GeSn2SiO8 (P2/m) by SevenNet-l3i5+D3(BJ) (machine-learned potential) => formation energy -1.90 eV per atom
Y₂ScGaAl₂N₆ (C2, monoclinic) by PET-OMat-S (machine-learned potential) => formation energy -1.16 eV per atom
tantalum niobium nitride TaNbN₂ (Pmm2, orthorhombic) by DFT (PBE) => formation energy -1.26 eV per atom
Sn₃SiGe₂N₈ (Pm, monoclinic) by MACE-MPA-0+D3(BJ) (machine-learned potential) => formation energy -0.15 eV per atom
In₆Te₃Se₂S, 2D form by DFT (PBE) (remark: doubtful: it includes the strain energy of another functional's geometry) => formation energy -0.42 eV per atom
lutetium aluminum oxide Lu₃AlO₆ (R3̄, rhombohedral) by SevenNet-l3i5 (machine-learned potential) => formation energy -3.52 eV per atom
Ga4AlAs5 (R3m) by optB88-vdW (remark: doubtful: it includes the strain energy of another functional's geometry) => formation energy -0.40 eV per atom
TaW3S8 (Cm) by r2SCAN+rVV10 => formation energy -1.04 eV per atom